* Hacac adsorbed on Al-terminated θ-CuAl2(001), Hacac: acetylacetone (enol): rev-vdW-DF2 ΔE_ZPE upon adsorption 0.01 eV, net Bader charge of the adsorbate -1.64 e, work function change upon adsorption at one adsorbate per 1.46 nm² -0.31 eV, upper end of the adsorbate's harmonic vibrational spectrum 3072 cm⁻¹
* atomic I adsorbed on Ni/Si-terminated NiSi(111): rev-vdW-DF2 ΔE_ZPE upon adsorption 0.01 eV, net Bader charge of the adsorbate -0.45 e, work function change upon adsorption at one adsorbate per 1.16 nm² 0.08 eV, upper end of the adsorbate's harmonic vibrational spectrum 136 cm⁻¹
* SiH₂Br₂* on Mo(111): rev-vdW-DF2 (remark: some starts fell apart, so it may be short-lived) ΔE_ZPE upon adsorption -0.04 eV, net Bader charge of the adsorbate -0.13 e, work function change upon adsorption at one adsorbate per 1.2 nm² -0.57 eV, upper end of the adsorbate's harmonic vibrational spectrum 2150 cm⁻¹
* PF₃* on Al/Co-terminated CoAl(110): rev-vdW-DF2 ΔE_ZPE upon adsorption 0.05 eV, net Bader charge of the adsorbate -0.20 e, work function change upon adsorption at one adsorbate per 0.91 nm² 0.25 eV, upper end of the adsorbate's harmonic vibrational spectrum 801 cm⁻¹
* CH3C(O)NCH2 adsorbed on Ru(10-15): rev-vdW-DF2 ΔE_ZPE upon adsorption 0.03 eV, net Bader charge of the adsorbate -0.61 e, work function change upon adsorption at one adsorbate per 1.35 nm² -0.46 eV, upper end of the adsorbate's harmonic vibrational spectrum 3059 cm⁻¹
* SiHF₃ bound to the silicon-terminated (101̄1) face of hexagonal-phase MoSi₂: rev-vdW-DF2 ΔE_ZPE upon adsorption 0.02 eV, net Bader charge of the adsorbate -0.04 e, work function change upon adsorption at one adsorbate per 1.07 nm² 0.06 eV, upper end of the adsorbate's harmonic vibrational spectrum 2295 cm⁻¹
* SiH₃OC(CH₃)(CHC(CH₃)(O))(ads) on Rh(111): rev-vdW-DF2 (remark: a lower, chelated state may have been missed; some starts fell apart, so it may be short-lived) ΔE_ZPE upon adsorption -0.07 eV, net Bader charge of the adsorbate -0.46 e, work function change upon adsorption at one adsorbate per 1.01 nm² -1.05 eV, upper end of the adsorbate's harmonic vibrational spectrum 3038 cm⁻¹
* adsorbed cyclo-CH₂CH₂CH₂CH₂CH₂CH₂ on the (110) surface of tungsten: rev-vdW-DF2 ΔE_ZPE upon adsorption -0.08 eV, net Bader charge of the adsorbate -0.03 e, work function change upon adsorption at one adsorbate per 1.14 nm² -0.77 eV, upper end of the adsorbate's harmonic vibrational spectrum 2976 cm⁻¹
* HBr on the Si-terminated C49-TiSi₂(021) surface (a < c < b): rev-vdW-DF2 (remark: some starts fell apart, so it may be short-lived) ΔE_ZPE upon adsorption 0.02 eV, net Bader charge of the adsorbate -0.08 e, work function change upon adsorption at one adsorbate per 1.36 nm² 0.18 eV, upper end of the adsorbate's harmonic vibrational spectrum 1912 cm⁻¹
* Al(acac)I2 on the Al/Ir-terminated IrAl(110) surface, acac: acetylacetonate: rev-vdW-DF2 (remark: some starts fell apart, so it may be short-lived) ΔE_ZPE upon adsorption -0.02 eV, net Bader charge of the adsorbate -0.74 e, work function change upon adsorption at one adsorbate per 1.79 nm² -0.30 eV, upper end of the adsorbate's harmonic vibrational spectrum 3039 cm⁻¹
* Al(CH₃CH(CH₂)CH₃)F₂(ads) on NiAl(110) terminated by a mixed Al/Ni layer: rev-vdW-DF2 ΔE_ZPE upon adsorption 0 eV, net Bader charge of the adsorbate -0.38 e, work function change upon adsorption at one adsorbate per 0.94 nm² -0.21 eV, upper end of the adsorbate's harmonic vibrational spectrum 3001 cm⁻¹
* MoH2Cp2 adsorbed on Si-terminated Mo3Si(110): rev-vdW-DF2 ΔE_ZPE upon adsorption -0.09 eV, net Bader charge of the adsorbate -0.22 e, work function change upon adsorption at one adsorbate per 2.03 nm² -0.79 eV, upper end of the adsorbate's harmonic vibrational spectrum 3170 cm⁻¹
* TiBr3 adsorbed on Al-terminated Al3Ti(110): rev-vdW-DF2 (remark: the program warned about an electronic state) ΔE_ZPE upon adsorption 0.02 eV, net Bader charge of the adsorbate -0.94 e, work function change upon adsorption at one adsorbate per 1.4 nm² 0.27 eV, upper end of the adsorbate's harmonic vibrational spectrum 272 cm⁻¹
* Si(CH₃)₃(OC(CH₃)(CHC(CH₃)(O))) on a (111)-oriented iridium surface: rev-vdW-DF2 ΔE_ZPE upon adsorption 0.02 eV, net Bader charge of the adsorbate -0.25 e, work function change upon adsorption at one adsorbate per 1.61 nm² -1.30 eV, upper end of the adsorbate's harmonic vibrational spectrum 3057 cm⁻¹